Q: What does r2SCAN+rVV10 give for a (0001)-oriented surface of Fe3As (P63/mmc) (8.4 Å film)?
A: The magnetic moment is 2.10 μB per atom.

Task: estimate the TASK result for a (100)-oriented surface of CaCoPdGe2 (I-4m2) (6.1 Å film) (remark: doubtful).
Answer: magnetic moment 0.23 μB per atom

Q: What does DFT-r2SCAN give for a (110)-oriented surface of MnFe2PdNi2 (P4mm) (3.7 Å film)?
A: The magnetic moment is 2.06 μB per atom.

Task: estimate the DFT-r2SCAN result for ErPdBi (F-43m).
Answer: magnetic moment 0.96 μB per atom

Task: estimate the DFT-HSE06 result for Cr2TeO6 (P42/mnm).
Answer: magnetic moment 0.67 μB per atom

Q: What does rev-vdW-DF2 give for a (110)-oriented surface of TiMnRuAl (F-43m) (8.4 Å film)?
A: The magnetic moment is 0.55 μB per atom.

Q: What does vdW-DF-cx+U+SOC give for EuIrPt (Imma)?
A: The magnetic moment is 2.28 μB per atom.

Q: What does DFT-r2SCAN give for a (10-10) film of SrLa2Cu6 (about 13 Å thick ({11-20} on the underlying hexagonal axes), with Li for the outermost Cu)?
A: The magnetic moment is 0.12 μB per atom.

Q: What does AM05 give for Fe2Co3Ir7 (Cmmm)?
A: The magnetic moment is 0.69 μB per atom.

Task: estimate the r2SCAN+SOC result for a (110)-oriented surface of CoNiCuAl (F-43m) (4.0 Å film).
Answer: magnetic moment 0.41 μB per atom

Q: What does HISS give for Rh6NiAl5 (Cmmm)?
A: The magnetic moment is 0.09 μB per atom.

Q: What does vdW-DF-C09 give for TiZrSeO5 (Pm)?
A: The magnetic moment is 0.00 μB per atom.

Q: What does BLYP give for a (110)-oriented surface of CrAs2 (Cmc21) (8.8 Å film)?
A: The magnetic moment is 0.71 μB per atom.

Q: What does DFT-r2SCAN give for a (101)-oriented surface of Co5BSi2 (I4/mcm) (7.7 Å film)?
A: The magnetic moment is 0.69 μB per atom.

Task: estimate the N12 result for Co3Ni2Ag3 (Cmmm).
Answer: magnetic moment 0.73 μB per atom

Task: estimate the TM result for Mn5Al (Cmmm).
Answer: magnetic moment 0.58 μB per atom

Q: What does DFT-r2SCAN give for a (100)-oriented film of Rb2NaMnF6 (about 12 Å thick, with H for the outermost F)?
A: The magnetic moment is 0.40 μB per atom.

Q: What does DFT-PBEsol give for a (001)-oriented surface of Co2Al3 (I4/mmm) (14.1 Å film)?
A: The magnetic moment is 0.24 μB per atom.

Task: estimate the r2SCAN+rVV10 result for a (110)-oriented surface of Fr3FeF6 (Fm-3m) (10.1 Å film).
Answer: magnetic moment 0.50 μB per atom

Task: estimate the DFT-PBEsol result for a (11-20)-oriented surface of CoOsF6 (R-3) (13.0 Å film).
Answer: magnetic moment 0.72 μB per atom

Task: estimate the DFT-HSE06 result for the (110) surface of CoPt5Cu4 (P4/mmm) (7.7 Å film).
Answer: magnetic moment 0.30 μB per atom

Task: estimate the DFT-PBEsol result for CoNiCu3 (Cm).
Answer: magnetic moment 0.32 μB per atom

Q: What does DFT-r2SCAN give for a (100)-oriented surface of Ir8Co (I4/mmm) (12.1 Å film)?
A: The magnetic moment is 0.30 μB per atom.

Q: What does DFT-PBEsol give for a (110)-oriented surface of Rb2AgNiF6 (Fm-3m) (8.9 Å film)?
A: The magnetic moment is 0.10 μB per atom.